Calculated properties

1. HfCuCd [P4/nmm]: PBEsol (remark: without LO-TO splitting) top optical phonon 199 cm-1
2. ordered NiS0.5Te0.5 [P-4m2, no. 115], on the lattice of Cu2STe: PBEsol lowest optical phonon at the zone centre (negative if imaginary) 83.20 cm⁻¹
3. Cd4SeTe3 [Pm], -1.5% biaxial strain in the (001) plane: vdW-DF3-opt1 calculated smallest direct gap 0.275 eV
4. ordered BiTe1.5S0.5 [P1, no. 1]: LDA calculated band gap 0.00 eV
5. MgBeGe2P4 [I-4, no. 82]: MS1 volume 19.7 Å³/atom
6. Nb2AlC [R-3m, no. 166], +1.5% biaxial strain in the (0001) plane: r2SCAN+D3(BJ) calculated band gap 0.00 eV; vs lab value: unstrained Nb2AlC (MAX phase): band gap 0 eV (metallic, no gap)
7. ScPtAs [F-43m, no. 216]: TM energy of formation -1.04 eV/atom
8. NbCo4Ag [F-43m, no. 216]: WC net moment 0.50 μB/atom
9. ordered Sn0.5Ge0.25Si0.25O2 [C2/m, no. 12]: PBEsol mean electron mass 0.23 m_e
10. Zn2In3 [P-3m1, no. 164]: r2SCAN energy of formation 0.08 eV/atom
11. TaSi [I4_1md, no. 109]: PBEsol volume 16.7 Å³/atom
12. Ti3NbCN3 [P4mm, no. 99]: HISS volume 9.7 Å³/atom
13. KTlS [P3m1, no. 156]: PET-OMat-S (machine-learned potential) bulk modulus 12 GPa
14. ErMnFe4 [F-43m]: PBEsol net moment 2.10 μB/atom
15. TiF4 [Fdd2, no. 43]: HSE06 calculated smallest direct gap 6.723 eV
16. MgPdInSn [P3m1, no. 156]: PBEsol volume 22.5 Å³/atom